## CoCr$_2$Se$_4$ (C2/m, monoclinic), (20$\bar{1}$) slab, Se-terminated, with Cr beneath, from the bulk band edges
r2SCAN meta-GGA results
IP: 5.42 eV